r2SCAN meta-GGA run on tetragonal TaVTi₄Ga₂ (I4/mmm) finished: heat of formation = -0.29 eV/atom
HISS run on platinum (Pt), +3% [001] uniaxial strain finished: calculated band gap = 0.00 eV; vs measured: unstrained Pt (Fm-3m): band gap 0 eV (a metal, no gap)
HSE06 hybrid DFT run on TiHfSi2 (Pmc21) (remark: doubtful: it includes the strain energy of another functional's geometry) finished: heat of formation = -0.83 eV/atom
r2SCAN meta-GGA run on monoclinic Li₂ZnBrCl₃ (Cm) finished: CBM effective mass = 0.43 m₀
r2SCAN meta-GGA run on Cd2HgZnS4 (P-4m2) finished: heat of formation = -0.70 eV/atom
HISS run on trigonal TiWTaC₃ (P3m1) finished: frequency of the lowest Γ-point optical mode (negative values denote imaginary frequencies) = 95.94 cm^-1
DFT (PBEsol) run on L11 PtCu (R-3m), at 6 GPa (remark: without LO-TO splitting) finished: highest optical phonon frequency at Γ = 260 cm^-1
MACE-MPA-0 (machine-learned potential) run on GePbCSn (P-4m2) finished: volume per atom = 23.2 Å^3/atom
DFT (PBEsol) run on trigonal ScCu₃In₂O₆ (P3̄m1) finished: volume per atom = 13.3 Å^3/atom
LDA (VWN) run on ScZrRuPt (F-43m), +2% biaxial strain in the (001) plane, other dimensions held finished: mean density of states in a window of roughly ±0.2 eV centred on E_F = 0.750 states/eV per atom, avg. Fermi velocity v_F = 4.407 10⁵ m/s
SG4 run on monoclinic Rb₂LiAgThO₄ (Cm) finished: CBM effective mass = 0.68 m₀
HISS run on tetragonal NbRh (P4/mmm), +1.2% [100]/[001] shear strain finished: mean density of states in a window of roughly ±0.2 eV centred on E_F = 0.664 states/eV per atom, avg. Fermi velocity v_F = 7.363 10⁵ m/s, energy difference ΔE with respect to the unstrained lattice = 0.832 meV per atom, shear stress = 1.415 GPa
PET-OMAD-S (machine-learned potential) run on orthorhombic ScInN₂ (Pmmn), -2% [001] uniaxial strain finished: directionally averaged lattice thermal conductivity κ_L at 300 K = 11.47 W/(m K), κ_l,avg (300 K, no isotope scattering) = 11.48 W/(m K)
r2SCAN meta-GGA run on cubic Na₃AgBr₃I (Pm3̄m) (remark: doubtful) finished: hole conductivity effective mass (directional harmonic mean) = 0.759 m₀
rVV10 run on hexagonal GST-147 (P3̄m1) (remark: doubtful: the gap is so narrow that the bands may be crossed or inverted) finished: calculated minimum direct band gap = 0.140 eV
HSE06 hybrid DFT run on rhombohedral GeBi₂STe₃ (R3m) finished: calculated band gap = 0.38 eV
AM05 run on CaSc2TiO6 (R3) (remark: doubtful) finished: CBM effective mass = 4.19 m₀
GW (G0W0@r2SCAN) run on monoclinic InScGaY₂N₅ (Cm) finished: calculated band gap = 2.35 eV
PET-OMat-S (machine-learned potential) run on tetragonal ZrTaFe₂ (P4/mmm) finished: heat of formation = -0.19 eV/atom
HSE06 hybrid DFT run on tetragonal AgCuZn₂ (P4/mmm) (remark: doubtful: it includes the strain energy of another functional's geometry) finished: heat of formation = -0.08 eV/atom
HSEsol run on monoclinic In₂Sn (C2/m) (remark: doubtful: it relaxed to a cell whose proportions differ from the given one's by over 8%) finished: volume per atom = 25.7 Å^3/atom
r2SCAN+SOC run on Ca2La2Ir (P4/mmm) finished: mean density of states in a window of roughly ±0.4 eV centred on E_F = 0.894 states/eV per atom
DFT (PBEsol) run on trigonal In₂Ga₂NSb₃ (P3m1), +1.2% [112̄0]/[0001] shear strain finished: calculated band gap = 0.00 eV
MGGAC run on Li2ScYSe4 (P2/m) finished: hole conductivity effective mass (directional harmonic mean) = 0.691 m₀